α-cristobalite SiO₂(101) surface with 4.9 single silanol groups per nm², band of the antisymmetric O-C stretch of CH bonded to two O (mixed with the bend of CH bonded to two O; one mode per cell) at the reacting site after the step O-Ru(C5H5)* + HCOOH → O-Ru(O2CH)* + CpH (earlier: RuCp2 binds at O-H and loses Cp as CpH), lateral cell size 1.6 nm²
functional: r2SCAN+rVV10
remark: such values missed their lab check in r2SCAN+rVV10; the product may have lower forms
harmonic wavenumber: 1540 cm-1
harmonic wavenumber with D in place of H: 1515 cm-1

Mo((CH3)3CN)2 adsorbed on Mo/Si-terminated tetragonal MoSi2(110)
functional: optB88-vdW//rev-vdW-DF2
remark: the same calculation in rev-vdW-DF2 missed its lab check
formation energy (against Mo(s), CH4(g), NH3(g) and H2(g)): 3.75 eV